Computed values

When solid Fe(C10H16N)2 (C10H16N has SMILES CC(C)(C)NCc1ccc[cH-]1) (molecular P21 phase with a 2-formula-unit primitive cell) is calculated with r2SCAN-D4//rev-vdW-DF2 (remark: the same calculation in rev-vdW-DF2 missed its lab check on differences between like compounds), the static sublimation energy (no vibrations) is 120.2 kJ/mol, the sublimation enthalpy at 298 K (estimated as the static energy minus 2RT) is 115.3 kJ/mol and the D4 dispersion part of the static sublimation energy is 80.5 kJ/mol.

We ran r2SCAN-D4//rev-vdW-DF2 on solid Lu(C9H15O2)3(bipy) (C9H15O2 has SMILES CC(C)C(=O)C=C([O-])C(C)C) (molecular crystal, sp. gr. P-1, Z(primitive) = 4, assumed isotypic with the Er analogue) (remark: the same calculation in rev-vdW-DF2 missed its lab check on differences between like compounds) and found that its static sublimation energy (no vibrations) is 168.3 kJ/mol, its sublimation enthalpy at 298 K (estimated as the static energy minus 2RT) is 163.3 kJ/mol and its D4 dispersion part of the static sublimation energy is 123.7 kJ/mol.

We ran r2SCAN+rVV10//rev-vdW-DF2 on solid Sc(C12H19N2)3 (C12H19N2 has SMILES CC(C)N=C(C#CC1CC1)[N-]C(C)C) (hypothetical molecular solid isotypic with the holmium analogue, ordered approximant of a disordered crystal, P-1, Z(primitive) = 2) (remark: the same calculation in rev-vdW-DF2 missed its lab check on differences between like compounds) and found that its static sublimation energy (no vibrations) is 203.4 kJ/mol and its sublimation enthalpy at 298 K (estimated as the static energy minus 2RT) is 198.4 kJ/mol.

We ran PBE0-D4//rev-vdW-DF2 on the sublimation Ga2(NHtBu)2(NMe2)4(s) → Ga2(NHtBu)2(NMe2)4(g) (molecular crystal, sp. gr. P21/c, Z(primitive) = 2, assumed isotypic with the Al analogue) (remark: the same calculation in rev-vdW-DF2 missed its lab check on differences between like compounds) and found that its static sublimation energy (no vibrations) is 114.5 kJ/mol, its sublimation enthalpy at 298 K (estimated as the static energy minus 2RT) is 109.5 kJ/mol and its D4 dispersion part of the static sublimation energy is 133.6 kJ/mol.

We ran r2SCAN-D4//rev-vdW-DF2 on solid Fe(C15H19O)(C5H5) (C15H19O has SMILES c1c[cH-]c(OC2C3CC4CC(C3)CC2C4)c1) (P21/c molecular crystal with 4 formula units in the primitive unit cell) (remark: the same calculation in rev-vdW-DF2 missed its lab check on differences between like compounds) and found that its static sublimation energy (no vibrations) is 117.5 kJ/mol, its sublimation enthalpy at 298 K (estimated as the static energy minus 2RT) is 112.5 kJ/mol and its D4 dispersion part of the static sublimation energy is 81.0 kJ/mol.

When solid Ti(C6H6NO)2(OiPr)2 (C6H6NO has SMILES Cc1cccc([O-])n1) (P21/c molecular crystal with 8 formula units in the primitive unit cell) is calculated with rev-vdW-DF2 (remark: this method missed its lab check on differences between like compounds; this functional's sublimation energies depend on the pseudopotentials), the static sublimation energy (no vibrations) is 135.6 kJ/mol, the sublimation enthalpy at 298 K (estimated as the static energy minus 2RT) is 130.6 kJ/mol, the energy to separate the crystal into unrelaxed molecules is 144.7 kJ/mol and the energy change of a free molecule on relaxing from its shape in the crystal is -9.2 kJ/mol.

When solid Tl(acac) (molecular crystal, space group Iba2, 4 formula units per primitive cell) is calculated with r2SCAN-D4//rev-vdW-DF2 (remark: the same calculation in rev-vdW-DF2 missed its lab check on differences between like compounds; the molecule's bonding changes as it leaves the crystal), the static sublimation energy (no vibrations) is 109.0 kJ/mol, the sublimation enthalpy at 298 K is 104.0 kJ/mol and the D4 dispersion part of the static sublimation energy is 44.9 kJ/mol.

When solid La(C5Me5)2(C5HMe4) (C5HMe4 has SMILES Cc1c(C)c(C)[cH-]c1C) (molecular crystal, sp. gr. P-1, Z(primitive) = 4, assumed isotypic with the Dy analogue) is calculated with rev-vdW-DF2 (remark: this method missed its lab check on differences between like compounds; this functional's sublimation energies depend on the pseudopotentials), the static sublimation energy (no vibrations) is 147.9 kJ/mol, the sublimation enthalpy at 298 K (estimated as the static energy minus 2RT) is 142.9 kJ/mol, the energy to separate the crystal into unrelaxed molecules is 164.6 kJ/mol and the energy change of a free molecule on relaxing from its shape in the crystal is -16.7 kJ/mol.

When the sublimation Zr2(C7H17N2O)2(OEt)6(s) → Zr2(C7H17N2O)2(OEt)6(g) (C7H17N2O has SMILES CN(C)CC([O-])CN(C)C) (hypothetical molecular solid isotypic with the titanium analogue, ordered approximant of a disordered crystal, P-1, Z(primitive) = 2) is calculated with PBE0-D4//rev-vdW-DF2 (remark: the same calculation in rev-vdW-DF2 missed its lab check on differences between like compounds), the static sublimation energy (no vibrations) is 154.7 kJ/mol, the sublimation enthalpy at 298 K (estimated as the static energy minus 2RT) is 149.8 kJ/mol and the D4 dispersion part of the static sublimation energy is 181.1 kJ/mol.

We ran PBE0-D4//rev-vdW-DF2 on the sublimation Os2(C5Me5)2H4(s) → Os2(C5Me5)2H4(g) (P2/c molecular crystal with 2 formula units in the primitive unit cell) (remark: the same calculation in rev-vdW-DF2 missed its lab check on differences between like compounds) and found that its static sublimation energy (no vibrations) is 132.3 kJ/mol, its sublimation enthalpy at 298 K is 132.4 kJ/mol and its D4 dispersion part of the static sublimation energy is 146.0 kJ/mol.

We ran rev-vdW-DF2 on the sublimation 1/3 Au3(C5HF6N2)3(s) → AuC5F6HN2(g) (C5HF6N2 has SMILES FC(F)(F)c1cc(C(F)(F)F)[n-]n1) (P-1 molecular crystal with 2 formula units in the primitive unit cell) (remark: this method missed its lab check on differences between like compounds; this functional's sublimation energies depend on the pseudopotentials) and found that its static sublimation energy (no vibrations) is 313.9 kJ/mol and its sublimation enthalpy at 298 K (estimated as the static energy minus 2RT) is 308.9 kJ/mol.

We ran r2SCAN-D4//rev-vdW-DF2 on solid Lu(C9H15O2)3(phen) (C9H15O2 has SMILES CC(C)C(=O)C=C([O-])C(C)C) (molecular crystal, sp. gr. P21/c, Z(primitive) = 4, assumed isotypic with the Dy analogue) (remark: the same calculation in rev-vdW-DF2 missed its lab check on differences between like compounds) and found that its static sublimation energy (no vibrations) is 176.4 kJ/mol, its sublimation enthalpy at 298 K (estimated as the static energy minus 2RT) is 171.4 kJ/mol and its D4 dispersion part of the static sublimation energy is 130.0 kJ/mol.